DFT results

Calculations on the reaction Al(CF3COO)2* + CF3COOH(g) → Al(CF3COO)3* + H* (on O) at a top Al atom (originally bonded to 3 O) on uncovered amorphous Al₂O₃ surface (1.11 nm² slab cell) with r²SCAN+rVV10 (remark: not checked against measurements; crowded by its periodic images; one patch of a glass that a learned potential made) yield a reaction energy of the ligand's uptake of -1.92 eV. Calculations on the reaction Hf(acac)* + F* + Hacac(g) → Hf(acac)2* + HF(g) at the added Hf atom (originally bonded to 6 F) on HfF₄(100) slab with one more HfF₄ unit (1.52 nm² slab cell) with HSE06-D3(BJ)//r²SCAN+rVV10 (remark: not checked against measurements) yield a reaction energy of the ligand's uptake of -0.57 eV. With r²SCAN+rVV10, we obtain for the reaction Al* + F* + Sn(acac)2(g) → Al(acac)* + SnF(acac)(g) at a top Al atom (originally bonded to 5 F) on a-AlF₃ (1.39 nm² slab cell) (remark: not checked against measurements; one site of one small amorphous model) a reaction energy of the ligand's uptake of -0.70 eV. With HSE06-D3(BJ)//r²SCAN+rVV10, we obtain for the reaction Y(Me2amd)* + F* + H(Me2amd)(g) → Y(Me2amd)2* + HF(g) (Me2amd = N,N'-dimethylacetamidinate) at a top Y atom (originally bonded to 8 F) on (010) YF₃ (1.66 nm² slab cell) (remark: not checked against measurements; a state may be metastable) a reaction energy of the ligand's uptake of 0.83 eV. With HSE06-D3(BJ)//r²SCAN+rVV10, we obtain for the reaction Sc* + F* + CH4(g) → Sc(CH3)* + HF(g) at a top Sc atom (originally bonded to 6 F) on ScF3(100) at its sixfold site (1.62 nm² cell) (remark: not checked against measurements) a reaction energy of the ligand's uptake of 2.55 eV. With RPBE//r²SCAN+rVV10, we obtain for the reaction Hf* + F* + Zn(C2H5)2(g) → Hf(C2H5)* + ZnF(C2H5)(g) at a top Hf atom (originally bonded to 5 F and 1 O) on amorphous HfO2 with 6.7 F per nm² (1.19 nm² cell) (remark: not checked against measurements; one patch of a glass that a learned potential made; the surface is metastable, as it has a lower form) a reaction energy of the ligand's uptake of 1.19 eV. With HSE06-D3(BJ)//r²SCAN+rVV10, we obtain for the reaction Zr(Me2amd)2* + H(Me2amd)(g) → Zr(Me2amd)3* + H* (on O) (Me2amd = N,N'-dimethylacetamidinate) at a top Zr atom (originally bonded to 6 O) on ZrO₂(1̄11) (monoclinic phase, bare surface) (1.33 nm² slab cell) (remark: not checked against measurements; a state may be metastable; crowded by its periodic images; the last uptake includes an O atom's return to its site) a reaction energy of the ligand's uptake of -0.61 eV. Calculations on the reaction Ni(HCOO)* + Cl* + HCOOH(g) → Ni(HCOO)2* + HCl(g) at a top Ni atom (originally bonded to 5 Cl) on (101̄4) NiCl₂ (1.44 nm² slab cell) with r²SCAN+rVV10 (remark: not checked against measurements) yield a reaction energy of the ligand's uptake of 0.30 eV.